Simulation summary

Task: estimate the r2SCAN meta-GGA result for niobium manganese carbide (Nb3MnC) (P4/nmm).
Answer: calculated band gap 0.0 eV

Q: What does HSE06 hybrid DFT give for antiperovskite Rb3AuO (Pm-3m)?
A: The calculated band gap is 1.0 eV.